Computed values

r²SCAN+rVV10 run on YBiTe6 in Amm2 finished: solar absorptance α_s (flat surface) = 39 %, quasi-static Q_LSPR (−ε_1/ε_2) at 633 nm = 0.33, optical reflectivity at a wavelength of 633 nm = 60 %
DFT-r2SCAN run on Sb8O11 in Imm2 finished: total magnetic moment per atom = 0.00 μB/atom
phonons alone in PBEsol, at 300 K run on ordered La3In0.5Ga0.5 in P4/mmm finished: 300 K mean free path of conduction electrons = 1.2 nm
r²SCAN+rVV10 run on Na3Ag3P2 in R-3m finished: m_h* along the heaviest direction = 1.38 mₑ, energy separation between the highest and second-highest valence bands at the VBM k-point = 0.00 eV, minimum energy separation to the next conduction band for states near the CBM = 1.03 eV, minimum splitting between the top two valence bands near the VBM = 0.00 eV, energy separation between the CBM and the opposite-spin conduction band edge = 0.00 eV, energy separation between the VBM and the opposite-spin valence band edge = 0.00 eV
DFT-r2SCAN run on SrPd2Ge2 in I4/mmm finished: phonon contribution to the resistivity at T = 300 K along the best-conducting axis = 24.70 uOhm cm
a learned potential, Reuss's bound at 300 K, on a structure that the potential relaxed and DFT didn't run on LaCrF6 in R-3 finished: Reuss-averaged bulk modulus B_R at 300 K (ML potential) = 84 GPa
DFT-HSE06 run on K2HgI2F2 in I4/mmm finished: calculated energy gap = 3.01 eV
DFT-r2SCAN run on MoIr in P4/mmm finished: formation enthalpy = -0.32 eV atom⁻¹
full matrix elements in PBEsol, on HSE06's bands run on rock-salt ZnO in Fm-3m, carriers: electrons finished: μ_n computed using full matrix elements = 410 cm²/(V s)
r²SCANh run on Tl2BaO2 in R-3m finished: formation enthalpy = -1.49 eV atom⁻¹
DFT-r2SCAN run on BaAl2S4 in Cccm finished: calculated smallest valence-to-conduction band separation at the same k-point = 4.16 eV; vs experiment: BaAl2S4 (cubic, Pa-3): band gap = 4.1 eV
LDA against the same mixture run on TbMgNiH4 in P213, compare: mixture finished: LDA energy relative to the mixture of competing phases = 67 meV/atom